| Formula | Symmetry | System | Functional | Remark | Result | measured |
|---|---|---|---|---|---|---|
| ScAuAg | I4mm | - | PET-OMat-S (machine-learned potential) | - | lowest q = 0 optical phonon frequency ν<sub>opt</sub> (minus sign if imaginary) 103.4 cm-1 | - |
| Sn<sub>2</sub>AlMgSr | I-4m2, no. 119 | Sn<sub>i</sub><sup>0</sup>, relative to the pure elements, supercell of 45 atoms | hybrid DFT (HSE06) | doubtful: it includes the strain energy of another functional's geometry | defect formation enthalpy ΔH<sub>f</sub> 1.7 eV | - |
| ZrTe2 | R-3m | - | DFT (LDA) | - | average DOS within approximately ±0.2 eV of the Fermi level 0.308 states/eV per atom; mean Fermi velocity ⟨v<sub>F</sub>⟩ 4.541 10⁵ m/s | - |
| Sn2GeSi3N8 | R3m | neutral N vacancy (next to 1 Ge and 3 Si), 28-atom cell | DFT (r2SCAN) | - | avg. 1NN radial relaxation around the defect (+ outward, − inward) 0.075 Å; maximum change in position of a host atom 0.118 Å | - |
| MnBiS2Br | C2/m | - | DFT (LDA) | not the ground state | net magnetic moment μ 1.0 Bohr magnetons per atom | - |
| CuSc<sub>2</sub>Y | - | (110) slab, ca. 8 Å thick, in the ordered crystal's own setting, outermost Sc sites occupied by Li | HISS | - | average DOS within approximately ±0.2 eV of the Fermi level 0.774 states/eV per atom | - |
| Bi<sub>2</sub>IrZr<sub>6</sub> | P-62m, no. 189 | - | DFT (r2SCAN) | - | V/N 23 Å^3/atom | - |
| scandium thiophosphate (ScPS<sub>4</sub>) | - | Pb<sub>Sc</sub> in a sheet, 1 of 6 replaced | PET-OMat-S (machine-learned potential) | - | substitution energy 4.1 eV | - |
| BiAlSr<sub>2</sub>O<sub>6</sub> | I4/m, no. 87 | - | MACE-MPA-0 (machine-learned potential) | without LO-TO splitting | highest phonon wavenumber at q = 0 (without LO–TO splitting) 633 cm-1 | - |
| SrAl2Te4 | I422 | (100) surface, 8.2 Å film | DFT-PBEsol | - | ionization potential (IP) 5.6 eV | - |
| ordered ZnSe<sub>0.5</sub>Te<sub>0.5</sub> (010) surface | Cm, no. 8 | 8.3 Å thick film | hybrid DFT (HSE06) | - | computed band-gap energy 2.7 eV | bulk ZnSe0.5Te0.5 (alloy, F-43m): band gap = 2.12 eV |
| CsCl-type CoTi | - | Au<sub>Ti</sub>, 1 of 16 replaced | DFT-PBEsol | - | average DOS within approximately ±0.4 eV of the Fermi level 1.038 states/eV per atom; near-E<sub>F</sub> spin polarization 9.74 %; total spin moment per cell 6.796 μ_B; maximum local spin moment 0.686 μ_B | - |
| InHf<sub>4</sub>C<sub>2</sub>As | P-6m2, no. 187 | C<sub>As</sub><sup>0</sup>, cell size N<sub>atoms</sub> = 32 | DFT (r2SCAN) | - | avg. 1NN radial relaxation around the defect (+ outward, − inward) -0.194 Å; maximum change in position of a host atom 0.197 Å | - |
| CuLuO<sub>2</sub> (11-20) surface | R-3m, no. 166 | 6.8 Å thick film | DFT-PBEsol | - | surface energy 1.1 J m-2 | - |
| orthorhombic BeSiN2 | Pna21 | - | evGW@r²SCAN | - | computed largest energy gap near the Fermi level 7.081 eV; computed energy gap between occupied and unoccupied states 7.081 eV | - |
| Sn<sub>2</sub>Cu<sub>2</sub>P<sub>3</sub>Sb | C2, no. 5 | - | hybrid DFT (HSE06) | - | average DOS within approximately ±0.4 eV of the Fermi level 0.330 states/eV per atom | - |
| Sc<sub>3</sub>Si<sub>2</sub> | P4/mbm, no. 127 | - | hybrid DFT (HSE06) | - | average DOS within approximately ±0.4 eV of the Fermi level 0.614 states/eV per atom | - |
| ordered Sc<sub>0.875</sub>Al<sub>0.125</sub>N | R-3m, no. 166 | O<sub>N</sub> (site 2 of 4), x_O = 12.5% | DFT-PBEsol | - | computed energy gap between occupied and unoccupied states 0.000 eV | - |
| NbLi<sub>2</sub>O<sub>3</sub> | C2/m, no. 12 | - | DFT-PBEsol | - | hole effective mass (harmonic mean over directions) 1.686 m₀; Voigt–Reuss–Hill shear modulus 68.89 GPa; Hill Young's modulus E<sub>H</sub> 171.7 GPa; Poisson's ratio (Hill) 0.246; aggregate compressional wave velocity V<sub>P</sub> 6.719 km s⁻¹ | - |
| Ga<sub>4</sub>Au<sub>3</sub>PdY<sub>2</sub> | P-4m2, no. 115 | Au<sub>Y</sub><sup>0</sup>, cell size N<sub>atoms</sub> = 30 | DFT (r2SCAN) | - | avg. 1NN radial relaxation around the defect (+ outward, − inward) 0.007 Å; maximum change in position of a host atom 0.121 Å | - |
| CuNiLaSi<sub>2</sub> (100) surface | I-4m2, no. 119 | 6.1 Å thick film | r²SCAN+SOC | - | surface energy 1.6 J m-2 | - |
| SnPd<sub>2</sub>Tm | Fm-3m, no. 225 | - | DFT (r2SCAN) | - | net magnetic moment μ 0.4 Bohr magnetons per atom | - |
| BaCdP2O7 | P-1 | neutral P-on-Cd antisite, 44-atom cell | hybrid DFT (HSE06) | - | avg. 1NN radial relaxation around the defect (+ outward, − inward) 0.098 Å; maximum change in position of a host atom 0.460 Å | - |
| hexagonal YH3O3 | P63/m | (0001) surface, 7.0 Å film | hybrid DFT (HSE06) | - | separation of the film's two opposite outermost atomic planes 6.843 Å; separation of the closest pair of atoms 0.959 Å | - |